Computed values

According to optB88-vdW on rev-vdW-DF2 geometries, an ordered monolayer of the sulfonic acid C12H26O3S (R-SO3H → RSO3* + ½ H2, R = dodecyl) on bare Pt(111) substrate (remark: not checked against measurements; a small difference, which magnifies errors; at one density or more, includes a rearrangement of the surface) has an incremental reaction energy per added molecule (3.75 → 4.28 nm⁻², negative if exothermic) of -1.7 eV and an incremental reaction energy per added molecule (4.28 → 5.00 nm⁻², negative if exothermic) of -1.8 eV.